Computed values

When the (110) surface of CsCl-type CsI (space group Pm-3m) (6.6 Å film) is calculated with PBE, the average nearest-neighbor distance is 3.934 Å, the height difference between the highest and lowest nuclei in the film is 3.279 Å and the shortest nearest-neighbor distance is 3.934 Å.